Calculated properties

Calculations on Pt2Si in I4/mmm, tetragonal with TASK (remark: not checked against measurements) yield a ballistic conductance per unit area across the (001) plane of 0.968 ×10¹⁵ S/m², a ballistic conductance per unit area across the (100) plane of 0.510 ×10¹⁵ S/m², a ballistic conductance per unit area across the (110) plane of 0.554 ×10¹⁵ S/m², a ballistic conductance per unit area across the (101) plane of 0.698 ×10¹⁵ S/m², a ballistic conductance per unit area across the (111) plane of 0.633 ×10¹⁵ S/m² and a direction-averaged specific Sharvin conductance of 0.693 ×10¹⁵ S/m². Calculations on the Σ83 (119)[1-10] symmetric tilt grain boundary in diamond-cubic Si with r2SCAN (remark: a lower structure may exist; may depend on the cell's size) yield a largest interstitial site radius, taken to the nearest atomic centre rather than the atom's surface of 3.01 angstrom.